First-principles data

Task: estimate the r2SCAN+rVV10 result for an inhibitor layer of phenol (bound by phenol → C6H5O* + ½ H2) on bare Cu(111) (1.48 nm² cell) (remark: this method missed its lab check on layers' densities and losses; the full layer is bonded otherwise than a lone molecule).
Answer: saturated surface coverage, with filling stopped when sites run out or the energy gain per further molecule is more than 0.5 eV below that of the first 4.7 molecules per nm²

Task: estimate the LAK ΔSCF on r2SCAN geometries result for an O atom (neighbours Zn at 1.94 Å (which has 4 O), In at 2.09 Å (6 O), In at 2.11 Å (5 O); 2.63 Å from the defect) at interstitial H (charge -1; as H on metal; nearest metals In at 1.8 Å, In at 2.1 Å, Zn at 2.2 Å, Zn at 2.8 Å and Ga at 3.0 Å) in amorphous 4:1:1 indium-gallium-zinc oxide (remark: not checked against measurements; a learned potential made the glass; the structure isn't a minimum in HSE06; usually not the lowest form at this charge; without the cell's charged background, about 0.2 eV higher per unit of positive charge).
Answer: O 1s core-level shift (CLS) from the mean O binding energy in the pristine film -0.77 eV

Task: estimate the DD-PBE0 on HSE06 geometries result for the carbon–vacancy complex (CSi–VSi) in low quartz (SiO2) (charge -3, spin 1/2, about C1 symmetry, nucleus: O with 2 Si at 1.59 to 1.64 Å, 4.84 Å from the atom with the most spin) (remark: HSE06, which gave the structure, may spread the hole too far).
Answer: isotropic hyperfine parameter a for ¹⁷O -10.9 MHz, axial component of the ¹⁷O hyperfine tensor, (A∥ − A_iso)/2 -1.87 MHz, ¹⁷O quadrupolar coupling constant CQ -5.53 MHz and Voronoi atomic spin population ρ 0.010 electrons

Q: What does DFT-r2SCAN give for a Zn atom (bonded to 4 O; 3.20 Å from the defect) at an O vacancy holding two H (charge 0; as two H on metals; the missing O was bonded to 2 Ga and 1 Zn; nearest metals Ga at 1.7 Å, Zn at 1.9 Å, Ga at 2.9 Å, Zn at 3.4 Å and Zn at 3.6 Å) in amorphous Ga-Zn oxide (Ga:Zn = 1:5) (remark: not checked against measurements; a learned potential made the glass; includes a lasting rearrangement of the glass; with the core hole its sign may differ)?
A: The initial-state Zn 1s core-level binding energy shift relative to the Zn average in the defect-free film is -0.42 eV and the defect-induced initial-state shift in the Zn 1s binding energy of the same atom is -0.43 eV.

Q: What does r2SCAN+rVV10//rev-vdW-DF2 give for the conversion of adsorbed CHCCHCHCHCHO and adsorbed oxygen into adsorbed CHCCHCCHCHO and adsorbed OH on Ru(0001) (remark: the same calculation in rev-vdW-DF2 missed its lab check)?
A: The activation energy Ea (reference: reactants adsorbed separately) is 1.64 eV.

Q: What does ωB97M-V/SMD//B3LYP-D4 give for the first intermediate in the aqueous cleavage of the Si-N bond of Si(OSi(OH)3)(OH)2-NHSiH3 (a cluster model of nitride with silica on it) by OH⁻ (3 further explicit waters, etchant at 1 mol/L, associative path; at this point: adduct)?
A: The Wiberg bond order (WBO) of the silicon–nitrogen bond to the leaving group is 0.70, the IAO partial charge of the central Si is 1.82 e and the intrinsic atomic orbital (IAO) charge of the departing nitrogen is -1.17 e.

Task: estimate the harmonic transition-state theory on rev-vdW-DF2 result for RhCl* + H* -> Rh* + HCl* on rhodium(211) (remark: this method missed its lab check on barriers; freeing the products takes more than this barrier; only an estimate, as no saddle converged; a reactant or product has no intact minimum).
Answer: log10 of the site-normalized forward rate constant in s⁻¹ at unit coverages, 200 °C -6.0, log10 of the site-normalized forward rate constant in s⁻¹ at unit coverages, 300 °C -2.5 and log10 of the site-normalized forward rate constant in s⁻¹ at unit coverages, 400 °C -0.1

Task: estimate the DFT-r2SCAN result for an In atom (neighbours O at 2.06, 2.07, 2.28, 2.29 and 2.40 Å; nearest metal Ga at 3.21 Å; 1.85 Å from the defect) at an O vacancy (charge +2; the missing O was bonded to 1 In, 1 Ga and 1 Zn; nearest metals In at 1.9 Å, Zn at 2.0 Å, Ga at 2.5 Å, Ga at 3.1 Å and Ga at 3.3 Å) in melt-quenched amorphous InGaZnO4 (quench rate 270 K/ps) (remark: not checked against measurements; a learned potential made the glass; without the cell's charged background, about 0.2 eV higher per unit of positive charge; with the core hole its sign may differ).
Answer: initial-state In 1s core-level binding energy shift relative to the In average in the defect-free film 0.48 eV and defect-induced initial-state shift in the In 1s binding energy of the same atom 0.74 eV

Task: estimate the DFT-r2SCAN result for an O atom (neighbours Ga at 1.87 Å (which has 4 O), Zn at 2.02 Å (4 O), Zn at 2.08 Å (4 O), Zn at 2.31 Å (4 O); 2.75 Å from the defect) at an O vacancy holding one H (charge +1; as H on metal; the missing O was bonded to 2 Ga and 1 Zn; nearest metals Zn at 1.9 Å, Ga at 1.9 Å, Ga at 1.9 Å, Ga at 3.2 Å and Ga at 3.4 Å) in amorphous 1:1:4 indium-gallium-zinc oxide (remark: such values missed their lab check; a learned potential made the glass).
Answer: nuclear quadrupole coupling constant C_Q of ¹⁷O -3.52 MHz and quadrupolar asymmetry parameter ηQ 0.62

Q: What does PBEsol + transition-state theory with r2SCAN vibrations give for the Si adatom on Os/Si-terminated CsCl-type OsSi(110) (ideal cut) (remark: the same calculation in r2SCAN missed its lab check on pure metals' adatoms; this ideal face wouldn't be stable in equilibrium)?
A: The log10 D_defect (cm²/s) at 300 °C, ⊥ [001] is -6.8, the common logarithm of the surface mass-transport product δD (cm³/s) across [001] in stoichiometric material at 100 °C is -20.2, the common logarithm of the surface mass-transport product δD (cm³/s) across [001] in stoichiometric material at 300 °C is -16.9 and the common logarithm of the surface mass-transport product δD (cm³/s) across [001] in stoichiometric material at 400 °C is -16.0.

Task: estimate the DFT-HSE06 result for the tungsten interstitial (W_i) in alpha-AlF3 (remark: a lower state may be missing; this method missed its lab check on levels).
Answer: ZPL energy for electron capture by the +3 charge state 6.42 eV, dFC (electron capture, initial charge state +3) 3.14 eV, average phonon energy ⟨ħω⟩ for electron trapping at a defect of charge +3 45 meV, lower limit of the Huang-Rhys parameter for electron capture at q = +3 69.8, classical CC-diagram barrier to nonradiative electron trapping by a defect of charge +3 0.85 eV and photoluminescence peak energy for radiative recombination of a conduction-band electron with the defect in charge state +3 3.27 eV

Task: estimate the r2SCAN-D4//ωB97X-D3(BJ) result for the gas-phase dissociative ionization e⁻ + MgCp(NCO) → Mg(NCO)⁺ + Cp + 2 e⁻ (remark: not checked against measurements).
Answer: thermochemical threshold at 0 K 11.28 eV

Q: What does HSE06 (partly with r2SCAN force constants) + T-matrix and Boltzmann transport give for Au on In's site in zinc-blende InP (space group F-43m) (neutral, 2 unpaired electrons, 1e20 defects/cm³) (remark: the same calculation in r2SCAN missed its lab check; leaves out scattering by the defect's spin or reorientation; from a small supercell, whose images affect the defect strongly)?
A: The mean defect scattering rate of 0.5 THz phonons is 14 ns⁻¹, the mean defect scattering rate of 1 THz phonons is 130 ns⁻¹, the mean defect scattering rate of 1.5 THz phonons is 88 ns⁻¹, the mean defect scattering rate of 2 THz phonons is 59 ns⁻¹ and the mean defect scattering rate of 3 THz phonons is 43 ns⁻¹.

Task: estimate the DFT-HSE06 result for wurtzite Ga0.75Sc0.25N containing 8.33 at.% boron relative to total cations (stress-free, one quasi-random Ga32Sc12B4N48 cell) (remark: not checked against measurements).
Answer: longitudinal acoustic velocity along c (open circuit) 7.56 km/s

Q: What does DD-PBE0 give for substitutional F at the O site in a-InGaZnO with In:Ga:Zn = 2:1:3 (Fermi level at the conduction band minimum, against ½F2 and ½O2) (remark: a learned potential made the glass; not checked against measurements)?
A: The SD of E_form over sites (charge state +1) is 0.48 eV.

Task: estimate the CCSD(T)//ωB97X-D3(BJ) result for the gas-phase dissociative electron attachment e⁻ + SiH3(OMe) → SiH2(OMe) + H⁻ (remark: not checked against measurements).
Answer: thermochemical threshold at 0 K 3.22 eV

Task: estimate the rev-vdW-DF2 result for the elementary step CH3CH2CH3* + * → CH3CHCH3* + H* on NiSi2(111) with Si termination.
Answer: dTS(C-H), breaking bond 1.54 Å, rigid-slab imaginary frequency at the first-order saddle point, given as a positive number 1213 1/cm, net Bader charge of the adsorbate at the transition state -0.34 e and zero-point energy correction to the forward activation energy -0.16 eV

Task: estimate the LAK on r2SCAN geometries result for an In atom (bonded to 6 O at 2.10 to 2.47 Å) in amorphous oxide of In and Zn in the atomic ratio 1:1 (defect-free, quenched sample 4) (remark: such values missed their lab check, which had only other elements; a learned potential made the glass).
Answer: ¹¹⁵In nuclear quadrupole coupling constant (C_Q) 178 MHz

Q: What does DFT-r2SCAN give for GaN (P63mc) with O on 6.25% of the N sites (2.7×10²¹ cm⁻³) (periodic array of neutral dopants, at the undoped r2SCAN lattice) (remark: not checked against measurements)?
A: The shift of the Fermi level relative to the conduction band edge due to spin-orbit coupling (rigid-band undoped host, same electron count) is -0.001 eV.

Task: estimate the harmonic transition-state theory on r2SCAN+rVV10//rev-vdW-DF2 result for AlH2(N(CH3)3)* → AlH2* + N(CH3)3* on the Ir(111) surface (remark: the same calculation in rev-vdW-DF2 missed its lab check on barriers; a bond is so stretched that an adsorbate may be little more than its pieces).
Answer: log₁₀(k_−1/s⁻¹), reverse step, per site with θ = 1 for each reacting adsorbate, T = 300 °C 3.2

Q: What does ωB97M(2)//PBE0-D3(BJ) give for the gas-phase reaction AlH2F → AlH2 + F (remark: not checked against measurements)?
A: The heat of reaction, ΔH, at 298 K is 658.9 kJ/mol.

Task: estimate the r2SCAN+rVV10 result for one CH4 molecule in hydrogenated amorphous SiC with 42 atomic percent hydrogen (simulated as Si40C44H60) (at one cell's bottleneck, centred 1.55 Å from the nearest atom of the undisturbed glass, closest contact H to H 1.59 Å, at the transition state) (remark: the glass is a bond-switching model).
Answer: 7th highest harmonic vibrational wavenumber of the guest in the rigid glass 1340 1/cm, 8th highest harmonic vibrational wavenumber of the guest in the rigid glass 1320 1/cm, 9th highest harmonic vibrational wavenumber of the guest in the rigid glass 1310 1/cm, 10th highest harmonic vibrational wavenumber of the guest in the rigid glass 590 1/cm, 11th highest harmonic vibrational wavenumber of the guest in the rigid glass 440 1/cm and 12th highest harmonic vibrational wavenumber of the guest in the rigid glass 360 1/cm

Task: estimate the DFT-r2SCAN result for C15 Cr2Ti (remark: not checked against measurements).
Answer: electron-phonon coupling parameter 0.237, transport lambda from the Eliashberg transport spectral function, 2∫α²_trF(ω)/ω dω 0.238 and logarithmically averaged phonon energy ħω_log 28.0 meV

Task: estimate the r2SCAN-D4//ωB97X-D3(BJ) result for the gas-phase reaction CH3CH2OH + SiF(OSiH3)3 → HF + Si(OSiH3)3(OCH2CH3) (second reactant: a molecular model of a fluoride; surface modeled: silica) (remark: not checked against measurements).
Answer: ΔH‡(298 K) relative to separated reactants on the singlet surface 67.8 kJ/mol